First-principles data

crystal  system  functional  remark  result
a-Ti₀.₆₇Ge₀.₃₃O₂  -  r2SCAN+rVV10  a learned potential made the glass  volumetric mass density 3.84 g/cm3
amorphous Si2N2O  interstitial Fe, mean over sites  HSE  this method failed its lab check in oxides; a learned potential made the glass  ε(+2/+1) − E_v 1.62 eV; E_c − ε(+2/+1) 3.06 eV; ε(+1/0) − E_v 2.43 eV; E_c − ε(+1/0) 2.25 eV; ε(+2/0) − E_v 2.03 eV; E_c − ε(+2/0) 2.66 eV
amorphous Si91Ti9 oxynitride with 18% N  -  a learned potential  -  density (d) 2.440 g/cm3; atom density 71.122 atoms/nm³; average coordination number of the cations 4.036
a-O₀.₇₁₄₃Ta₀.₂₈₅₇  vanadium substitutional on Ta  HSE  this method failed its lab check; a learned potential made the glass  standard deviation of the (+1/0) trap level above E_V among sites 0.26 eV; standard deviation of the (0/-1) trap level above E_V among sites 0.21 eV; standard deviation of the (-1/-2) trap level above E_V among sites 0.16 eV; standard deviation of the (-2/-3) trap level above E_V among sites 0.14 eV